| Compound | Space group | Theory | Hole effective mass along [010] [m_0] | m$_h$* along c [m_0] |
|---|---|---|---|---|
| cesium monofluorophosphate (Cs$_2$PO$_3$F) | Pnma | r²SCAN | 6.8 | 14 |